Computed values

Mn3CoN in P-4m2; PBE; heat of formation: -0.1 eV/atom
cubic Ba2AuAs in Fm-3m; r2SCAN; heat of formation: -1.1 eV/atom
monoclinic Gd2Ge2WSiO12 in C2; PBE+U; heat of formation: -2.7 eV/atom
hexagonal Zr3Rh2IrSn3 in P-62m; r2SCAN; heat of formation: -0.8 eV/atom
trigonal potassium hexafluorotantalate in P-31c; r2SCAN; heat of formation: -3.5 eV/atom
hexagonal Hf2Zr in P6/mmm; r2SCAN; heat of formation: 0.1 eV/atom
monoclinic Li5Au4O8F in C2/m; r2SCAN; heat of formation: -1.2 eV/atom
AsBrCl4 in Pmmn; r2SCAN+D4; heat of formation: -0.5 eV/atom
rhombohedral PbBe2TiO5 in R3m; r2SCAN; heat of formation: -2.6 eV/atom
monoclinic PtGeTe in P2_1, spin-paired calculation; r2SCAN+rVV10; heat of formation: -0.5 eV/atom
monoclinic TlV5S8 in Cm; r2SCAN; heat of formation: -1.2 eV/atom
tetragonal Th2USb2As3 in P4/nmm; r2SCAN; heat of formation: -1.2 eV/atom
cubic Ba2CaSeO6 in Fm-3m; PBE; heat of formation: -2.1 eV/atom
CdPdCl6 in R-3; r2SCAN+rVV10; heat of formation: -0.9 eV/atom
trigonal Mg2CdBi2 in P3m1; r2SCAN; heat of formation: -0.2 eV/atom
orthorhombic Y6NiZn2 in Immm; r2SCAN; heat of formation: -0.2 eV/atom
Tb2NiAl6 in I4/mmm; r2SCAN; heat of formation: -0.5 eV/atom
trigonal Na4MnOF4 in P3m1; r2SCAN+U; heat of formation: -2.7 eV/atom
rhombohedral lithium bifluoride in R-3m; r2SCAN; heat of formation: -2.5 eV/atom [experiment: formation enthalpy = -945.3 kJ/mol (298 K)]
cubic GdMgPtPb in F-43m; r2SCAN+rVV10; heat of formation: -0.6 eV/atom
tetragonal BaAu2O4 in I4_1/a; r2SCAN; heat of formation: -1.2 eV/atom
CrV2O5 in Cc; r2SCAN+U; heat of formation: -2.5 eV/atom
monoclinic KCoAu3(CN)6 in C2; r2SCAN; heat of formation: 0.1 eV/atom
orthorhombic Li6AlSb3 in Imm2; r2SCAN+rVV10; heat of formation: -0.6 eV/atom
tetragonal silver nitrate in I-4; r2SCAN+rVV10; heat of formation: -0.3 eV/atom [experiment: AgNO3 (orthorhombic, Pbca): formation enthalpy = -123 kJ/mol (293 K)]
monoclinic NaAlP8 in C2; r2SCAN+rVV10; heat of formation: -0.1 eV/atom
tetragonal BaMgTe2 in I-42d; HSEsol; heat of formation: -1.4 eV/atom
Rb4CuAuCl8 in Cmmm; r2SCAN+D3; heat of formation: -1.6 eV/atom
BiCrO3 in C2/c; r2SCAN+U; heat of formation: -1.9 eV/atom
orthorhombic CsAgCl2; rev-vdW-DF2; heat of formation: -1.4 eV/atom
monoclinic lanthanum yttrium oxide in P2_1/m; r2SCAN; heat of formation: -3.7 eV/atom
triclinic MnCr5O16 in P-1; r2SCAN+U; heat of formation: -1.6 eV/atom